zinc-blende SiGe [F-43m, #216], oxygen–phosphorus defect pair (O_i–P_Ge), an ordered alloy, charge 0, spin 1/2, about Cs symmetry, nucleus: Si with 4 Ge at 2.40 to 2.41 Å, 5.99 Å from the atom with the most spin, mean of 2 alike / PBEsol on HSE06 geometries (remark: this charge is never the stable one; probably depends on the cell's size; sensitive to the k-mesh; the isotropic part lacks core polarization) / isotropic ²⁹Si hyperfine coupling a -15.9 MHz / axial ²⁹Si hyperfine coupling b (A∥ = a + 2b) -0.68 MHz
reaction Ru(dmpd)2* → Ru(dmpd)* + dmpd* on Ru(0001) precovered with 5.0 O per nm², 1.59 nm² cell, dmpd: 2,4-dimethylpentadienyl / rev-vdW-DF2 (remark: DFT didn't follow the whole path) / Ru-C distance in the transition state (breaking bond) 2.23 Å / magnitude of the transition state's imaginary frequency (rigid slab) 150 cm-1 / net Bader charge on the adsorbate in the transition state -0.05 e / zero-point correction to the forward barrier -0.10 eV
amorphous oxide with a metal composition of In:Ga:Zn = 3:2:1, Zn atom (bonded to 4 O; 1.88 Å from the defect) at an O vacancy with one H 6.8 Å away (charge +1; as H on metal; the missing O was bonded to 2 In, 1 Ga and 1 Zn; the metals nearest to the vacant site are Zn at 1.9 Å, In at 1.9 Å, Ga at 2.3 Å, In at 2.5 Å and In at 3.4 Å) / LAK on r2SCAN geometries (remark: such values missed their lab check; a learned potential made the glass; includes a lasting rearrangement of the glass) / quadrupole coupling C_Q of ⁶⁷Zn 30.3 MHz
amorphous InGaZnO4 quenched at 3 K/ps, Zn atom (bonded to 4 O; 2.89 Å from the defect) at an O vacancy with one H 2.9 Å away (charge -1; as H on metal; the missing O was bonded to 3 In; the metals nearest to the vacant site are In at 1.9 Å, In at 1.9 Å, In at 2.0 Å, Zn at 2.9 Å and Ga at 3.5 Å) / LAK on r2SCAN geometries (remark: such values missed their lab check; a learned potential made the glass; metals trap two of the electrons, and in HSE06 such forms are almost never as stable as charge +1; includes a lasting rearrangement of the glass) / quadrupole coupling C_Q of ⁶⁷Zn 19.3 MHz
polar orthorhombic (Pca21) Hf0.5Zr0.5O2 with La on 6.25% of the cation sites and P on 6.25% of the cation sites, stress-free, one quasi-random Hf14Zr14La2P2O64 cell, lowest unconstrained path found for polarization reversal in 32 formula units / HSE06 on r2SCAN+rVV10 geometries (remark: not checked against measurements; the polar phase is strongly distorted; a more distorted form of the stress-free polar phase is lower; the path passes a structure below both polar states; its saddle is one of uniform reversal) / switching barrier 6.7 meV per formula unit
In3AlAs4 [P-43m], Re on Al's site, an ordered alloy / r2SCAN+rVV10 with HSE06 band edges (remark: such peaks were too low in GaN) / emission peak if radiative (hole capture at charge 0) 0.51 eV
TiN(100), initially bare, with N swapped for 2 O at 8.4 nm⁻², recoil ejection of TiO from the surface, outward-normal kick to the whole TiO group incl. shared ligands, 1 Ti-N, 3 Ti-O and 2 O-Ti bonds to the surface, Ti 2.55 Å below the highest atom, 0.71 nm² cell, 0 K, one trajectory, 12.57 eV recoil / r2SCAN molecular dynamics / force pulling the TiO back (at 99.55 fs) 0.68 eV/Å / force pulling the TiO back (at 127.61 fs) 0.38 eV/Å / force pulling the TiO back (at 155.68 fs) 0.22 eV/Å / force pulling the TiO back (at 189.37 fs) 0.17 eV/Å
Ga-Zn-O in the amorphous phase (Ga:Zn at. ratio 5:1), O atom (bonded to 2 Ga and 1 Zn at 1.84 to 2.08 Å), quenched structure 8, no defects / LAK on r2SCAN geometries (remark: such values missed their lab check; a learned potential made the glass) / quadrupole coupling C_Q of ¹⁷O 5.10 MHz